Within HSE06 (partly with r2SCAN force constants) + T-matrix and Boltzmann transport, Fe(C) in 4H-SiC (4H phase, quasicubic C site, +2 charge state, spin moment 2 μ_B, Fe displaced from the lattice site, without scattering by free carriers, defect density 1e20 cm⁻³) (remark: the same calculation in r2SCAN missed its lab check on dopants that give free carriers; leaves out scattering by the defect's spin or reorientation; from a small supercell, whose images affect the defect strongly) is found to have a mean phonon-defect scattering rate from the mass change alone (2 THz) of 0.19 ns⁻¹, a mean phonon-defect scattering rate from the mass change alone (3 THz) of 1.1 ns⁻¹, a mean phonon-defect scattering rate from the mass change alone (4 THz) of 4.7 ns⁻¹, a mean phonon-defect scattering rate from the mass change alone (6 THz) of 61 ns⁻¹, a mean phonon-defect scattering rate from the mass change alone (8 THz) of 120 ns⁻¹ and a mean phonon-defect scattering rate from the mass change alone (12 THz) of 49 ns⁻¹. The reaction Ru(chd)(CO)3 → Ru(chd)(CO)2* + CO* (Ru(chd)(CO)3 = tricarbonyl(1,3-cyclohexadiene)ruthenium) at a full inhibitor layer of butylphosphonic acid (bound by BuPO3H2 → PC4H10O3* + ½ H2; 5.6 per nm²), less one molecule per cell, on bare TiN(100) (1.78 nm² cell, gas at 10 Pa) was studied in transition-state theory on optB88-vdW//r2SCAN+rVV10 (remark: not checked against measurements; from a constrained structure, not a true saddle; the final products' energy is unknown; with estimated vibrations), where its log10 of the net rate per site in s⁻¹, ignoring competing reactions (150 °C) equals -48.7, its log10 of the net rate per site in s⁻¹, ignoring competing reactions (250 °C) equals -39.9 and its log10 of the net rate per site in s⁻¹, ignoring competing reactions (350 °C) equals -33.9. the gas-phase dissociative electron attachment e⁻ + IrMeCl3 → IrCl3 + CH3⁻ was studied in ωB97M-V//ωB97X-D3(BJ) (remark: not checked against measurements), where its thermochemical threshold energy at 0 K equals 2.18 eV. Within r2SCAN ΔSCF on r2SCAN+rVV10 geometries, an O atom (in C9H17HfN2O3; bonded to O and C; one of 2 alike) of the adsorbed product of the step O-Hf(C5H5)(NMe2)2* + O3 → O-Hf(NMe2)2(C5H5O3)* (earlier: HfCp(NMe2)3 binds at O-H and loses NMe2 as HNMe2) on hydroxylated monoclinic HfO2 (-111) facet with 2.3 terminal OH and 2.3 μ-OH groups per nm² (surface coverage 0.76 nm⁻²) (remark: not checked against measurements; the product may have lower forms) is found to have an initial-state part of the O 1s shift (relative to O bonded to O in gaseous O3) of -1.34 eV. Within r2SCAN on r2SCAN+rVV10 geometries, a surface O atom (bonded to 5 Al; 2.2 Å below the adsorbate-free surface's top heavy atom; one of 3 alike) beside reacted SiH3Cl (split into SiH3 (on O) and Cl (on Al)) on bare α-Al2O3 (0001) substrate (surface coverage 0.73 nm⁻²) (remark: other products may be lower) is found to have a Bader charge of O (ground state) of -1.70 e, a Bader charge of O (with the core hole, counting its charge) of -0.99 e and a range of the initial-state O 1s shifts over the like atoms (highest less lowest) of 0.25 eV. An O atom (bonded to H and C, and to Ta of the surface) of intact adsorbed MeOH on bare cubic TaN(100), distorted (coverage 0.65 per nm²) was studied in r2SCAN+rVV10 (remark: the thin slab distorts; the surface is metastable, as it has a lower form), where its bond length O-H equals 0.98 Å, its bond length O-C equals 1.44 Å, its bond length O-Ta (to the surface) equals 2.23 Å and its height above the adsorbate-free surface's top heavy atom equals 1.6 Å. pseudomorphic Ta on bare ZrN(100) was studied in r2SCAN+rVV10 (remark: this method missed its lab check on wetting), where its energy per atom to add monolayer 1 from the unstrained bulk metal (negative if it wets) equals 1.45 eV, its energy per atom to add monolayer 2 from the unstrained bulk metal equals -0.46 eV, its energy per atom to add monolayer 3 from the unstrained bulk metal equals -0.29 eV, its change in surface energy from the first monolayer, against the bulk metal equals 2.21 J/m² and its binding energy per atom of the first monolayer against free atoms (positive if bound) equals 6.86 eV. Within r2SCAN+rVV10, Au single atom + V_Se(top) + V_Se(bottom), nearest pair, in free-standing 1T-HfSe2 monolayer (at the highest point of the minimum-energy path through the sheet) (remark: the spin state depends on the k-mesh) is found to have a Hirshfeld moment of Au of 0.01 μB and a net spin moment of 1 μB. Within DFT-r2SCAN, a Ga atom (neighbours O at 1.86, 1.87, 1.91 and 1.92 Å; nearest metal Ga at 2.78 Å; 1.9 Å from the defect) at an O vacancy (charge +1; the missing O was bonded to 3 Ga; nearest metals Ga at 1.7 Å, Ga at 1.9 Å, Ga at 2.1 Å, Ga at 3.0 Å and Ga at 3.5 Å) in a-Ga2O3 (remark: not checked against measurements; a learned potential made the glass; this method's Ga and In couplings were 30 to 70% too small in two measured radicals; the isotropic part lacks core polarization; this form is never the stable one in HSE06) is found to have an isotropic ⁶⁹Ga hyperfine coupling of 325 MHz, a principal ⁶⁹Ga hyperfine value (smallest in size) of 306 MHz, a principal ⁶⁹Ga hyperfine value (middle in size) of 308 MHz and a principal ⁶⁹Ga hyperfine value (largest in size) of 361 MHz. Within r2SCAN-D4/SMD//B3LYP-D4, the aqueous oxidation of the Si-Si bond of Si(SiH3)(CH3)(OH)-SiH3 (a cluster model of silicon with carbon) by peracetic acid (with 3 extra water molecules treated explicitly, 1 mol L⁻¹ etchant, oxidation via a multistep mechanism) (remark: this method missed its lab check; the change with temperature is unreliable) is found to have a log10 of the Eyring rate per bond in s⁻¹ (80 °C, 1 mol/L of etchant) of -2.5. The reaction F* + H* → HF (ligand's removal by adsorbed hydrogen; following HF → F* + H*) on uncovered Ru(0001) surface (slab model with a 1.01 nm² lateral cell) was studied in transition-state theory on RPBE//r2SCAN+rVV10 (remark: not checked against measurements), where its log10 of the rate constant of crossing the barrier in s⁻¹ (100 °C) equals 0.1, its log10 of the rate constant of crossing the barrier in s⁻¹ (200 °C) equals 3.0, its log10 of the rate constant of crossing the barrier in s⁻¹ (300 °C) equals 4.9 and its log10 of the rate constant of crossing the barrier in s⁻¹ (400 °C) equals 6.2. Within transition-state theory on HSE06-D3(BJ)//r2SCAN+rVV10, the reaction N-H* + HfCp(NMe2)3 → N-Hf(C5H5)(NMe2)2* + HNMe2 (HfCp(NMe2)3 = (cyclopentadienyl)tris(dimethylamido)hafnium) at a full inhibitor layer of butanoic acid (bound by nPrCOOH + NH2* → C4H7O2* + NH3; 4.3 per nm²) on amorphous Si3N4 surface with 4.3 NH2 nm⁻² and 4.3 NH nm⁻² (1.16 nm² supercell, gas pressure 10 Pa) (remark: not checked against measurements; from a constrained structure, not a true saddle; its edge-sharing tetrahedra may be unusually reactive; one patch of a glass that a learned potential made; the slab has a lower form; with estimated vibrations) is found to have a Arrhenius activation energy of the reaction from the adsorbed state (250 °C) of 5.73 eV, a log10 of the rate constant of the reaction from the adsorbed state in s⁻¹ (250 °C) of -44.2 and a log10 of the reaction probability per collision (250 °C) of -56.1. An O atom (bonded to 4 In; to 3 In without the defect; 2.78 Å from the defect) at an O vacancy holding two H (charge 0; as two H on metals; the missing O was bonded to 1 In, 1 Ga and 2 Zn; nearest metals Ga at 1.8 Å, Zn at 2.0 Å, In at 2.2 Å, Zn at 2.3 Å and In at 3.6 Å) in amorphous InGaZnO4 generated with a cooling rate of 270 K/ps was studied in HSE06 on r2SCAN geometries (remark: such values missed their lab check; a learned potential made the glass), where its quadrupole coupling C_Q of ¹⁷O equals 3.32 MHz. Within HSE06 on r2SCAN geometries, cubic In2O3 (Ia-3) doped with 1.9×10²¹ cm⁻³ Ta (6.25% of the In sites) (uncharged dopants in a regular array, each next to 6 oxygen atoms, r2SCAN lattice as before doping, point symmetry 2 at the dopant, SOC ignored) (remark: not checked against measurements) is found to have a calculated band gap of the undoped host of 2.587 eV. Within transition-state theory on RPBE with r2SCAN+rVV10's prefactor, Ru/Au(111) (single adatom) (remark: the same calculation in r2SCAN+rVV10 missed its lab check on barriers; only a scale, as the barrier is under 3 kT) is found to have a rate per path of hopping in the easiest direction (25 °C) of 1.4e+11 s⁻¹, a rate per path of hopping in the easiest direction (100 °C) of 2.5e+11 s⁻¹, a rate per path of hopping in the easiest direction (250 °C) of 4.8e+11 s⁻¹ and a rate per path of hopping in the easiest direction (400 °C) of 6.9e+11 s⁻¹. A C atom (in a molecule with no bond to the surface; bonded to 2 H, C and Si) of intact adsorbed (3-aminopropyl)triethoxysilane on SiO2 (amorphous, 4.1 surface OH per nm²) (surface coverage 0.69 nm⁻²) was studied in r2SCAN on r2SCAN+rVV10 geometries (remark: one small patch, and a learned potential made the glass; the surface is metastable, as it has a lower form), where its Bader charge of C (ground state) equals -0.72 e, its Bader charge of C (with the core hole, counting its charge) equals -1.39 e and its adsorbate's gain of Bader electrons with the core hole (which overstates the charge transfer) equals 0.06.